SiCl3N(CH3)2_ad → SiCl2N(CH3)2_ad + Cl_ad on RhSi(011) (MnP-type, Si-terminated, axes b < a < c)
functional: rev-vdW-DF2
remark: this method missed its lab check
forward activation barrier from the adsorbed reactant: 0.44 eV
apparent activation energy relative to the gas-phase reactant: -0.58 eV

Si, vacancy-F pair (Va_Si–F_i), charge -1, Cs symmetry
functional: RPBE at r²SCAN's lattice
remark: the ground state's spin is unsure
bond length r(F–Si) at the defect centre (64-site cell, one-point Brillouin-zone sampling): 1.654 angstrom

the gas-phase dissociative ionization e⁻ + SeMe(CF3) → SeMe + CF3⁺ + 2 e⁻
functional: ωB97M-V//ωB97X-D3(BJ)
remark: not checked against measurements
thermochemical threshold at 0 K: 11.69 eV

amorphous-phase InGaZnO4, Ga atom (bonded to 4 O at 1.79 to 1.91 Å), defect-free, quenched sample 5
functional: HSE06 on r²SCAN geometries
remark: such values missed their lab check; a learned potential made the glass
⁷¹Ga NMR quadrupolar coupling parameter C_Q: 22.5 MHz

gas-phase reaction ZrH(NMe2)3 → ZrH(NMe2)2 + NMe2
functional: ωB97M(2)//PBE0-D3(BJ)
remark: not checked against measurements
bond dissociation energy at 298 K (as an enthalpy): 390.7 kJ/mol

VSi2 [P6_222, #180], Al incorporated on the vanadium sublattice (Al_V)
functional: RPBE
remark: not checked against measurements
formation energy relative to the most stable Al site in the extreme V-rich limit, where a native defect has zero formation energy: 3.53 eV
formation energy relative to the most stable Al site in the extreme Si-rich limit, where a native defect has zero formation energy: 0.00 eV
ΔE_f relative to the most stable Al site (midpoint chemical potentials): 1.10 eV

a-SiO2 (4.1 OH/nm²), band of the rock of CH3 bonded to Si (the highest in wavenumber of 3 such; 2 modes per cell) at the reacting site after the step O-H* + SiMe3(NMe2) → O-SiMe2(NMe2)* + CH4, 1.5 nm² cell
functional: DFT-PBEsol
remark: such values missed their lab check in r2SCAN+rVV10; one small patch, and a learned potential made the glass; the product may have lower forms
intensity-weighted harmonic frequency ΣI_iω_i/ΣI_i: 804 1/cm

amorphous Al2O3 surface with an OH density of 7.2 nm⁻², reaction O-H* + GaMe3 → O-GaMe2* + CH4 (GaMe3 = trimethylgallium), 1.11 nm² cell, gas at 10 Pa
functional: transition-state theory on r²SCAN+rVV10
remark: this method missed its lab check on sticking probabilities; includes a surface proton's move; one patch of a glass that a learned potential made; the slab has a lower form
lg(r_net / s⁻¹) per site, competing pathways excluded, T = 150 °C: 4.4
lg(r_net / s⁻¹) per site, competing pathways excluded, T = 250 °C: 4.3
lg(r_net / s⁻¹) per site, competing pathways excluded, T = 350 °C: 4.3
lg(r_net / s⁻¹) per site, competing pathways excluded, T = 450 °C: 4.2

3R-MoS2 [R3m, #160], As incorporated on the S sublattice (AsS), on the 3a site with 3 Mo neighbours at a mean 2.40 Å
functional: DD-RSH-CAM + a hydrogenic model with r²SCAN's band mass
remark: this method missed its lab check
acceptor level (−/0) above E_v: 0.08 eV
acceptor level (−/0) below E_c: 1.30 eV

Ta [Im-3m], step along [1-10] on the (110) surface, unreconstructed, one layer high, from the vicinal (7 7 -2) surface with terraces 11.5 Å wide, for the Ta atom with 7 neighbours within 3.41 Å
functional: DFT-PBEsol
z − z_bulk (z along the outward normal of the vicinal surface): -0.28 angstrom
mean bond-length relaxation (d − d_bulk)/d_bulk: -4.6 %
centroid of the occupied d-projected DOS with respect to E_F: -1.43 eV

N_O in amorphous In-Zn oxide (In:Zn = 1:2), at an O site originally bonded to Zn at 1.88 Å, Zn at 1.92 Å, Zn at 1.94 Å, Zn at 2.12 Å, Fermi level at the conduction band minimum, against ½N2 and ½O2
functional: DD-PBE0
remark: a learned potential made the glass; not checked against measurements, and a related check on crystals missed; one site in one model
E_form, charge state +1: 5.49 eV
E_form, charge state -1: 4.08 eV

bare W(110) surface, reaction [C2H3O2]* + MoCp2H2 → H* + [C2H3O2]MoH(C5H5)2* (MoCp2H2 = bis(cyclopentadienyl)dihydridomolybdenum) at a full inhibitor layer of acetic acid (bound by AcOH → C2H3O2* + ½ H2; 7.4 per nm²), less one molecule per cell,, 1.48 nm² cell, gas at 10 Pa
functional: transition-state theory on optB88-vdW//r²SCAN+rVV10
remark: not checked against measurements; from a constrained structure, not a true saddle; with estimated vibrations
common logarithm of the forward reaction rate coefficient (per second, from the adsorbed state) at 250 °C: -59.8

amorphous indium gallium zinc oxide with an atomic ratio of In:Ga:Zn = 1:1:4, Zn atom (neighbours O at 1.99, 2.00, 2.01 and 2.04 Å; H at 1.70 Å; nearest metal Zn at 3.02 Å; 1.7 Å from the defect) at interstitial H (charge 0; as H on metal; nearest metals Zn at 1.7 Å, Zn at 1.7 Å, Zn at 3.3 Å, Ga at 3.4 Å and In at 3.5 Å)
functional: DFT-r2SCAN
remark: a learned potential made the glass; the structure isn't a minimum in HSE06; the isotropic part lacks core polarization; this form is never the stable one in HSE06
contact hyperfine coupling to the Zn-67 nucleus: -49.3 MHz
principal ⁶⁷Zn HFCC (smallest in magnitude): -34.6 MHz
⁶⁷Zn hyperfine principal value (intermediate in magnitude): -44.9 MHz
largest-magnitude ⁶⁷Zn A-tensor principal component: -68.2 MHz

amorphous InGaO_x (In/Ga = 1/1), O atom (bonded to 3 Ga at 1.81 to 2.04 Å), defect-free, quenched sample 3
functional: HSE06 on r²SCAN geometries
remark: such values missed their lab check; a learned potential made the glass
NQCC C_Q for ¹⁷O: 5.83 MHz

SnZn2O4 [P4_122, #91], H incorporated on the O sublattice (HO), on the 8d site with 3 Zn + 1 Sn neighbours at a mean 2.04 Å
functional: r²SCAN with HSE06 band edges
remark: a further charge may be stable; this method missed its lab check
highest stable charge q: 1 e
lowest stable charge state q: 0.00 e

tetragonal (P42/nmc) Hf0.5Zr0.5O2 with La on 6.25% of the cation sites and compensating vacancies on 1.56% of the O sites, clamped to the polar phase's (001) plane at -2% biaxial strain, in its own lowest orientation, one quasi-random Hf15Zr15La2O63 cell
functional: r²SCAN+rVV10
volume per cation: 33.12 Å3
mean biaxial stress (tension positive): -7.9 GPa

TiN(111), with a full layer of O in the places of the next N, after adsorbing 12.9 Cl per nm², removal of one surface atom as TiCl4(g), 0.93 nm² cell
functional: RPBE//r²SCAN+rVV10
remark: not checked against measurements; a rebuilt layer, which a real surface needn't reach; an upper bound
ΔE_removal at the most favorable site found, with any ligands drawn from the surface: -0.83 eV

amorphous InGaO_x (In/Ga = 1/5), O atom (bonded to 1 In and 2 Ga; 2.56 Å from the defect) at an O vacancy holding two H (charge 0; as two H on metals; the missing O was bonded to 1 In and 3 Ga; nearest metals Ga at 2.1 Å, Ga at 2.1 Å, In at 2.3 Å, Ga at 2.8 Å and In at 3.5 Å)
functional: LAK on r²SCAN geometries
remark: such values missed their lab check; a learned potential made the glass
NQCC C_Q for ¹⁷O: 4.98 MHz

Br/Ag(100) with 0.8 Br atoms nm⁻² adsorbed on the originally clean surface, reaction Br(g) → Br(surface), 1.33 nm² cell
functional: r²SCAN+rVV10
remark: this method missed its lab check
coverage-averaged reaction energy, 0 → this coverage: -3.26 eV

adlayer of NiCp on Al/Ni-terminated NiAl(110), 1.64 nm² cell
functional: optB88-vdW//rev-vdW-DF2
remark: not checked against measurements
adsorbate formation energy averaged over the layer, 4.3 nm⁻², with chemical potentials set by Ni(s), CH4(g) and H2(g): 5.44 eV

amorphous In-Ga-Zn oxide (In:Ga:Zn = 2:2:1), In atom (bonded to 6 O at 2.12 to 2.48 Å), defect-free, quenched sample 5
functional: DFT-r2SCAN
remark: such values missed their lab check, which had only other elements; a learned potential made the glass
¹¹⁵In C_Q: -191 MHz
asymmetry parameter of the nuclear quadrupole interaction: 0.45

amorphous indium gallium zinc oxide with an atomic ratio of In:Ga:Zn = 2:1:2, Ga atom (bonded to 4 O; 2.33 Å from the defect) at interstitial H (charge +1; as a hydroxyl; nearest metals Ga at 2.3 Å, Ga at 2.3 Å, Zn at 2.7 Å, In at 2.8 Å and Zn at 3.0 Å)
functional: DFT-r2SCAN
remark: not checked against measurements; a learned potential made the glass; without the cell's charged background, about 0.2 eV higher per unit of positive charge; with the core hole its sign may differ
Ga 1s BE shift (initial state only) vs. mean Ga BE of the defect-free film: 0.42 eV
initial-state Ga 1s core-level binding energy shift relative to the same atom in the defect-free structure: 0.17 eV

splitting of SiHOC(CH3)(CHC(CH3)(O))* on Ni(111) into co-product adsorbates acetylacetonate (acac*) and SiH*, acac: acetylacetonate
functional: rev-vdW-DF2
remark: not checked against measurements
reaction energy with each species adsorbed separately: 0.38 eV

O⁻ production by DEA to gas-phase CrOF2 with CrF2 as the neutral fragment
functional: r²SCAN-D4//ωB97X-D3(BJ)
remark: not checked against measurements
thermochemical threshold at 0 K: 3.91 eV

one Sn atom filling a single Cu vacancy 3.5 Å beneath the Al-terminated (001) facet of CuAl2 (θ)
functional: r²SCAN+rVV10 on rescaled rev-vdW-DF2 geometries
remark: the same calculation in rev-vdW-DF2 missed its lab check on pure metals
substitution energy E_sub (Sn from solid α-Sn, Cu to solid Cu): 2.41 eV

TaSi2 [P6222], W on Ta's site
functional: optB86b-vdW on r²SCAN geometries
remark: not checked against measurements
solution energy of W relative to bulk W and bulk Ta: 0.68 eV

unsupported 6-cation-layer Hf0.5Zr0.5O2 (100) slab cleaved from the monoclinic P21/c phase, Hf and Zr in alternate planes, with 1 HF taken up on each face per 27 Å² cell
functional: r²SCAN+rVV10
remark: the same calculation in HSE06 missed its lab check; sensitive to the arrangement of H; the k-mesh can miss a band edge
IE from the bulk valence band edge (two-face mean): 8.28 eV

the gas-phase dissociative ionization e⁻ + SiFBr2I → SiFBrI⁺ + Br + 2 e⁻
functional: r²SCAN-D4//ωB97X-D3(BJ)
remark: not checked against measurements
thermochemical threshold at 0 K: 11.61 eV

bare amorphous HfO2 surface, reaction Hf* + HCOOH(g) → Hf(HCOO)* + H* (on O) at a top Hf atom (originally bonded to 5 O), 1.19 nm² cell
functional: rev-vdW-DF2//r²SCAN+rVV10
remark: not checked against measurements; one patch of a glass that a learned potential made
reaction energy of the ligand's uptake: -2.49 eV

bare Mo(110) surface, reaction MoCl5 → MoCl4* + Cl* at a full inhibitor layer of HCOOH (bound by HCOOH → CHO2* + ½ H2; 7.2 per nm²), 1.54 nm² cell
functional: rev-vdW-DF2//r²SCAN+rVV10
remark: not checked against measurements; the inhibitors move aside, over an unknown barrier
energy of the transition state with respect to the separated reactants: 0.82 eV
reaction energy from the separated reactants to the adsorbed products: 0.72 eV

hexagonal La2O3 [P-3m1, #164], C interstitial (C_i)
functional: G0W0@r²SCAN + r²SCAN relaxation energies
remark: r2SCAN misplaces the host's 4f levels; a lower state may be missing; a charge may not be stable; the host's gap may be too narrow; not converged with the cell's size; not checked against measurements
double acceptor level (2−/−) above E_v: 3.88 eV

clean RuAl(110), C atom (bonded to H, 2 C and Mg; one of 4 alike) of intact adsorbed MgCp2, coverage 1.00 per nm²
functional: RPBE ΔSCF on r²SCAN+rVV10 geometries
remark: not checked against measurements; partly dissociated, with a bond stretched by over 18%; at best metastable, as a reacted form is lower
core-level C 1s binding-energy shift (relative to C bonded to H, 2 C and Mg in gaseous MgCp2, after adding the adsorbate-free surface's work function): -1.24 eV